Calculated properties

Y2ScN3 in P-3m1, C on N's site, site 2d at 1/3 2/3 0.85, in the growth that favours it most by r2SCAN with HSE06 band edges -> formation energy for E_F in the middle of the band gap 1.02 eV